First-principles data

formula	space group	case	method	remark	result
(001) rutile iridium oxide surface	-	9.5 Å thick film	DFT-PBE	-	surface energy 2.45 J/m²
Ga₂Cd	P3̄m1	Zn_Ga defect, substituted fraction x = 1/18	vdW-DF	doubtful	density of states within about 0.4 eV of the Fermi level 0.347 states/eV per atom
LaIrSi3	I4mm	Pt substituting for Ir, 1 in 5	DFT (r2SCAN)	-	substitution energy 0.04 eV
MoRe₃O₁₂	P4/mmm	Cl_O defect (site 4 of 4), substituted fraction x = 1/24	DFT (r2SCAN)	-	lattice constant a 5.307 Å; lattice constant c 7.466 Å; mean distance from the doped site to its 2 nearest neighbours 2.331 Å; change in volume per atom -0.804 %
(101̄0) hexagonal close-packed silver surface	-	9.9 Å thick film	SCC-DFTB (tight binding)	-	density of states within about 0.2 eV of the Fermi level 0.336 states/eV per atom
Bi₂Sb₄Se₂Te₇	P1	-	r2SCAN+rVV10	-	calculated gap between filled and empty levels 0.140 eV
(111) TeS₃ surface	Im3̄m	8.0 Å thick film	DFT-PBE	-	mean distance to the nearest neighbour 2.469 Å; distance between the film's outermost nuclei 6.702 Å; shortest distance between two atoms 2.357 Å
AlScN₂	P3m1	Si_Al defect (site 2 of 3), with 11.1% silicon	DFT-PBEsol	-	lattice constant a 3.290 Å; lattice constant c 15.59 Å; mean distance from the doped site to its 4 nearest neighbours 1.807 Å; change in volume per atom -0.514 %
Ga₄PAs₂Sb	R3m	Si_As defect (site 2 of 2), with 12.5% silicon	DFT-PBEsol	-	lattice constant a 4.019 Å; lattice constant c 39.94 Å; mean distance from the doped site to its 4 nearest neighbours 2.369 Å; change in volume per atom -0.639 %
AlGaInP₃	P3m1	-	PET-OMat-S (machine-learned potential)	-	elastic constant C44 35.89 GPa; Poisson's ratio (Hill average) 0.262; Vickers hardness (empirical estimate) 6.067 GPa; longitudinal speed of sound in a polycrystal 5.784 km/s; transverse speed of sound in a polycrystal 3.286 km/s; elastic Debye temperature 384.4 K
InGa5Te6	Cm	sheet, 2 layers	hybrid DFT (HSE06)	-	calculated band gap 1.82 eV
(112̄0) HgCdS₂ surface	P3m1	8.3 Å thick film	r2SCAN+rVV10	-	ionization potential 6.15 eV
MoWC	P3m1	-	DFT-PBEsol	-	volume 12.3 Å³ per atom
(112̄0) BeZrSi surface	P6₃/mmc	5.6 Å thick film	revTPSS	-	work function 4.37 eV
YScNb2O8	P2	-	DFT-PBE	doubtful: it includes the strain energy of another functional's geometry	formation energy -3.01 eV per atom
(110) α-molybdenum disilicide surface	I4/mmm	9.1 Å thick film	DFT (LDA)	doubtful: it includes the strain energy of another functional's geometry	surface energy 2.49 J/m²